Simulation summary

| Compound | Space group | Case | Theory | Result |
|---|---|---|---|---|
| BaCs2Cl2Br2 | I4/mmm | on the lattice of Cs2PbCl2Br2 | HSE06+BSE | binding energy of the lowest zero-momentum exciton 1.012 eV; lowest bright exciton energy 4.623 eV; index of refraction n at a wavelength of 589 nm accounting for electron-hole attraction 1.792 |
| delta-tungsten mononitride | P-6m2 | - | DFT (r2SCAN) | single-crystal elastic constant C33 721.1 GPa; single-crystal elastic constant C44 119.0 GPa; ν (Hill average) 0.311; longitudinal wave velocity of the polycrystalline aggregate 6.276 km s⁻¹; aggregate shear-wave velocity VS 3.286 km s⁻¹; elastic Debye temperature θD 503.9 K |